Na6O9S2 (Fm-3m); DFT (r2SCAN); highest polar longitudinal frequency 1191 cm-1
SSc2Se2 (C2/m); DFT (r2SCAN); highest polar longitudinal frequency 432 cm-1
2-MnP4 (P-1); DFT (r2SCAN); highest polar longitudinal frequency 534 cm-1
Ba2MgHfS5 (Cmc21); r2SCAN and r2SCAN+rVV10; highest polar longitudinal frequency 432 cm-1
Ca2VO3 (P-3m1); r2SCAN+U and HSE06; highest polar longitudinal frequency 594 cm-1
Li4(OH)3Br (P21/m); DFT (r2SCAN); highest polar longitudinal frequency 3783 cm-1
FNZn2 (Pna21); DFT (r2SCAN); highest polar longitudinal frequency 809 cm-1
magnesium gallium aluminum sulfide MgGaAlS4 (I-4); DFT (r2SCAN); highest polar longitudinal frequency 490 cm-1
AgAuBaGeS4 (C2); r2SCAN and r2SCAN+rVV10; highest polar longitudinal frequency 414 cm-1
CsF2FeHO4P (C2221); r2SCAN+U and HSE06; highest polar longitudinal frequency 3133 cm-1
cadmium selenide CdSe (P42/mnm); r2SCAN and r2SCAN+rVV10 (remark: has imaginary modes); highest polar longitudinal frequency 221 cm-1; vs experiment: CdSe (wurtzite, P63mc): zone-centre LO phonon 214 cm⁻¹ (E1, Raman spectroscopy)
Be3Mn4O12SeSi3 (P-43n); r2SCAN+U and HSE06; highest polar longitudinal frequency 1021 cm-1